Simulation summary

1. gaseous MnI(CO)5, name: pentacarbonyliodomanganese: ωB97X-D3(BJ) interatomic distance d(Mn-I) 2.650 Å, shortest distance from the central manganese atom to a ligand carbon atom 1.819 Å, longest centre–ligand distance r_max(Mn–C) 1.878 Å, smallest C–Mn–C valence angle 90 deg, θ_max(C–Mn–C) 172 deg, smallest C–Mn–I valence angle 86 deg
2. gaseous MnI(CO)3, name: tricarbonyliodomanganese: ωB97X-D3(BJ) (remark: a ground state's spin is unsure) interatomic distance d(Mn-I) 2.432 Å, central atom–ligand distance d(Mn–C) 1.815 Å, C–Mn–C angle 91 deg, smallest C–Mn–I valence angle 123 deg, largest C–Mn–I bond angle 126 deg